Computed values

| Formula | Symmetry | System | Method | Remark | Result |
|---|---|---|---|---|---|
| S2 Se4 Sn2 Ti1 | P-3m1 | P replacing Se (next to 3 Ti), substitution level 1/16 | r2SCAN+D3(BJ) | doubtful: the moment doesn't fit the electron count, so bands are partly filled on this k-mesh | total spin moment per cell 0.556 Bohr magnetons; largest local spin magnetic moment μ_spin 0.091 Bohr magnetons |
| Ba1 Co2 Si2 | - | (101) slab, approximately 11 Å thick, indexed in the ordered unit cell, with As on the outermost Si sites | PBEsol | - | density of states N(E) averaged over approximately EF ± 0.2 eV 0.644 states/eV per atom; spin polarization P close to the Fermi level -32.16 %; largest local spin magnetic moment μ_spin 0.544 Bohr magnetons |
| Al1 Co6 Ta1 | P-6m2 | neutral antisite Ta on the Co sublattice (site 1 of 2), 24-atom supercell | r2SCAN+rVV10 | - | density of states N(E) averaged over approximately EF ± 0.4 eV 0.907 states/eV per atom; spin polarization P close to the Fermi level -49.03 %; total spin moment per cell 16.88 Bohr magnetons; largest local spin magnetic moment μ_spin 1.395 Bohr magnetons |
| Zn2SSe | Cm | neutral Se-on-S antisite (site 2 of 4), 32-atom cell, from the pure elements | r2SCAN+rVV10 | doubtful: it includes the strain energy of another functional's geometry | ΔEf 0.36 eV |
| Al3 Ga1 In1 N5 | Cm | neutral vacancy on the N sublattice (next to 2 Al and 2 Ga), 30-atom supercell | HSE06 | doubtful: the run may have ended in a false, metastable or unconverged electronic or spin state | calculated largest eigenvalue gap in the neighborhood of the Fermi level 2.875 eV; calculated energy gap between occupied and unoccupied states 0.000 eV; total spin moment per cell 0.000 Bohr magnetons; largest local spin magnetic moment μ_spin 0.000 Bohr magnetons |
| Se6 Sn1 Ta1 Zr1 | Cm | 2D sheet, 1L nanosheet | vdW-DF-C09 | - | density of states N(E) averaged over approximately EF ± 0.2 eV 0.275 states/eV per atom |
| Hf2 Ta3 | C2/m | (0 0 1) surface plane, film 5.8 angstroms in thickness | PBEsol | - | calculated bandgap 0.00 eV |
| Pt1 Sn2 | P21/c | (0 1 0) surface plane, film 9.9 angstroms in thickness | HISS | - | workfunction 4.30 eV |